| formula | symmetry | case | functional | result |
|---|---|---|---|---|
| Be2 K2 Na4 O5 | P4₂/mnm, No. 136 | - | r²SCAN | energy separation ΔE to the next valence band 0.00 eV |
| CdInSbSe | R3m | 121Sb Mössbauer spectrum | r2SCAN+rVV10 | isomer shift at Sb nuclei (InSb standard) 0.72 mm/s; Sb Mössbauer quadrupole coupling constant e²qQ 1.48 mm/s; principal EFG component Vzz at the Sb site -3.38 ×10²¹ V/m²; ηQ(Sb) 0.00 |
| double perovskite Mn₂FeReO₆ | - | - | r2SCAN+U | principal EFG component Vzz at the Mn site -4.33 ×10²¹ V/m²; ηQ(Mn) 0.00; magnitude of the Mn quadrupole coupling constant 34.6 MHz; Mn NQR frequency ν_NQR (highest line) 10.4 MHz; principal EFG component Vzz at the Fe site 13.2 ×10²¹ V/m²; ηQ(Fe) 0.46 |
| Ca1 Pt4 Sc3 | P4/mmm, No. 123 | - | r²SCAN | Sc–Pt nearest-neighbor distance 2.81 Å; Ca–Pt nearest-neighbor distance 2.95 Å |
| ZrVCu | Amm2 | - | r²SCAN | atomic volume 16.1 A^3/atom |
| Ni8 Rh1 V2 | C2/m, No. 12 | - | r²SCAN | formation energy -0.15 eV/atom |
| Al1 Ga4 Rh1 | I4/mcm, No. 140 | - | r²SCAN | Drude plasma energy ħΩ_p 4.01 eV; root mean square (RMS) electron velocity on the Fermi surface 4.99 ×10⁵ m/s; resistivity–mean free path product (ρλ) 16.5 ×10⁻¹⁶ Ω m²; lowest Drude plasma frequency 3.56 eV; maximum Drude plasma frequency 4.79 eV; product of resistivity and electron mean free path along the most favourable axis 12.0 ×10⁻¹⁶ Ω m² |
| Ag4 Al9 Sc11 | Cmmm, No. 65 | - | r²SCAN | magnetization M 0.00 μB/atom |
| Cr1 Hf2 Ni1 | P4/mmm, No. 123 | - | r²SCAN | ε″ (interband, 3 eV) 15; ε″ (interband, 5 eV) 12 |
| C1 Hf2 In2 Ti4 | Immm, No. 71 | - | r²SCAN | total DOS at the Fermi energy calculated with SOC 0.61 per eV per atom |
| Si1 V5 | Cmmm, No. 65 | - | r²SCAN | average Bader charge of V 0.27 e; average Bader charge of Si -1.35 e |
| Al1 La2 Si3 Zn4 | P4̄m2, No. 115 | - | r²SCAN | Drude plasma energy ħΩ_p 4.05 eV; root mean square (RMS) electron velocity on the Fermi surface 6.64 ×10⁵ m/s; resistivity–mean free path product (ρλ) 21.4 ×10⁻¹⁶ Ω m²; lowest Drude plasma frequency 3.13 eV; maximum Drude plasma frequency 4.43 eV; product of resistivity and electron mean free path along the most favourable axis 18.8 ×10⁻¹⁶ Ω m² |